Calculated properties

Bi3CsSe5 (Pnma), (1 0 2) face by r2SCAN+rVV10 -> surface energy 0.40 J/m²
Cu2S2SiTe2Zn (C2) by r2SCAN meta-GGA -> bulk modulus 69 GPa